First-principles data

r2SCAN run on CaGaRh₂Y (space group #44), (001) surface, outermost layer Ca, subsurface Rh₂Ga finished: work function = 2.24 eV
r2SCAN run on C14 Laves phase Fe₂Nb, (101̄1) surface, outermost layer Nb, subsurface Fe finished: work function = 4.06 eV
r2SCAN run on In₅LaY₄ (space group #123), (100) surface, outermost layer 5 In, subsurface LaY₄ finished: work function = 4.02 eV
r2SCAN run on Sc6Al2N (space group Fm-3m), (111) surface, ending in Sc3Al over N finished: work function = 3.83 eV